Q: What does DFT-LDA give for tetragonal ordered Mg$_{0.5}$Hg$_{0.5}$Se in I$\bar{4}$2d (uniaxial [001] strain of +1%)?
A: The cell volume per atom is 26.9 Å³ per atom.